Al2Ni4O25Ti9 (#11) was studied in r2SCAN+U, where its shear modulus equals 79 GPa and its Young's modulus equals 208 GPa. PdInSb (P42/mmc) was studied in r2SCAN, where its shear modulus equals 23 GPa and its Young's modulus equals 64 GPa. Within r2SCAN+rVV10, As16Bi31ClS31Tc (#6) is found to have a shear modulus of 22 GPa and a Young's modulus of 55 GPa. Ti4C3N (C2/m) was studied in r2SCAN, where its shear modulus equals 212 GPa and its Young's modulus equals 505 GPa.